compound & space group & method & mean density of states in a window of roughly ±0.4 eV centred on E$_{F}$ [states/eV per atom] \\
\hline
RuZrTiN3 & P3m1 & PBEsol & 0.358 \\